First-principles data

- isolated neutral N–Rh atom pair, lowest electronic state found, relative to the separated-atom limit: scalar-relativistic CCSD(T) (remark: not checked against measurements) interaction energy (1 Å apart) 29.06 eV, interaction energy (1.1 Å apart) 14.02 eV, interaction energy (1.2 Å apart) 5.379 eV, interaction energy (1.3 Å apart) 0.499 eV, interaction energy (1.4 Å apart) -2.090 eV, interaction energy (1.5 Å apart) -3.279 eV
- isolated neutral Pd–Sn atom pair, lowest electronic state found, relative to the separated-atom limit: scalar-relativistic MP2 (remark: not checked against measurements) interaction energy (1.3 Å apart) 68.98 eV, interaction energy (1.4 Å apart) 43.12 eV, interaction energy (1.5 Å apart) 26.11 eV, interaction energy (1.6 Å apart) 15.03 eV, interaction energy (1.8 Å apart) 3.339 eV, interaction energy (2 Å apart) -1.241 eV
- an isolated pair of neutral Ca and Re atoms, lowest electronic state found, relative to the separate atoms: scalar-relativistic ωB97M-V (remark: not checked against measurements) interaction energy (0.7 Å apart) 634.6 eV, interaction energy (0.8 Å apart) 375.2 eV, interaction energy (0.9 Å apart) 226.9 eV
- an isolated pair of neutral P and Pt atoms, lowest electronic state found, relative to the separate atoms: scalar-relativistic ωB97M-V (remark: not checked against measurements) interaction energy (0.25 Å apart) 10812.6 eV, interaction energy (0.3 Å apart) 6913.0 eV, interaction energy (0.35 Å apart) 4644.1 eV, interaction energy (0.4 Å apart) 3226.9 eV, interaction energy (0.45 Å apart) 2287.0 eV, interaction energy (0.5 Å apart) 1650.8 eV
- isolated neutral C–K atom pair, lowest electronic state found, relative to the separated-atom limit: scalar-relativistic PBE0 (remark: not checked against measurements) interaction energy (0.8 Å apart) 72.71 eV, interaction energy (0.9 Å apart) 43.20 eV, interaction energy (1 Å apart) 26.12 eV, interaction energy (1.1 Å apart) 16.25 eV, interaction energy (1.2 Å apart) 10.46 eV, interaction energy (1.3 Å apart) 6.968 eV
- isolated neutral Ni–Ag atom pair, lowest electronic state found, relative to the separated-atom limit: scalar-relativistic r2SCAN (remark: not checked against measurements) interaction energy (0.7 Å apart) 588.3 eV, interaction energy (0.8 Å apart) 348.0 eV, interaction energy (0.9 Å apart) 215.4 eV, interaction energy (1 Å apart) 136.0 eV, interaction energy (1.1 Å apart) 86.14 eV, interaction energy (1.2 Å apart) 54.38 eV
- an isolated pair of neutral Fe and Br atoms, lowest electronic state found, relative to the separate atoms: scalar-relativistic PBE0 (remark: not checked against measurements) interaction energy (2 Å apart) -2.597 eV
- isolated neutral Mg–Nb atom pair, lowest electronic state found, relative to the separated-atom limit: scalar-relativistic r2SCAN (remark: not checked against measurements) interaction energy (1.1 Å apart) 65.97 eV, interaction energy (1.2 Å apart) 44.46 eV, interaction energy (1.3 Å apart) 29.93 eV, interaction energy (1.4 Å apart) 20.44 eV, interaction energy (1.5 Å apart) 14.18 eV, interaction energy (1.6 Å apart) 9.848 eV
- isolated neutral He–Co atom pair, lowest electronic state found, relative to the separated-atom limit: scalar-relativistic PBE0 (remark: not checked against measurements) interaction energy (0.05 Å apart) 10722.3 eV, interaction energy (0.07 Å apart) 6759.8 eV, interaction energy (0.1 Å apart) 3984.6 eV, interaction energy (0.125 Å apart) 2801.7 eV, interaction energy (0.15 Å apart) 2067.3 eV, interaction energy (0.2 Å apart) 1218.0 eV
- isolated neutral Be–Zn atom pair, lowest electronic state found, relative to the separated-atom limit: scalar-relativistic CCSD(T) (remark: not checked against measurements) interaction energy (1.4 Å apart) 6.796 eV, interaction energy (1.5 Å apart) 5.040 eV, interaction energy (1.6 Å apart) 3.692 eV, interaction energy (1.8 Å apart) 1.879 eV, interaction energy (2 Å apart) 0.937 eV, interaction energy (2.4 Å apart) 0.176 eV
- an isolated pair of neutral Ne and Bi atoms, lowest electronic state found, relative to the separate atoms: scalar-relativistic CCSD(T) (remark: not checked against measurements) interaction energy (0.35 Å apart) 3490.9 eV, interaction energy (0.4 Å apart) 2455.3 eV, interaction energy (0.45 Å apart) 1768.6 eV, interaction energy (0.5 Å apart) 1294.2 eV, interaction energy (0.6 Å apart) 724.8 eV, interaction energy (0.7 Å apart) 431.5 eV
- isolated neutral W–Pt atom pair, lowest electronic state found, relative to the separated-atom limit: scalar-relativistic Hartree-Fock (remark: not checked against measurements) interaction energy (1 Å apart) 300.3 eV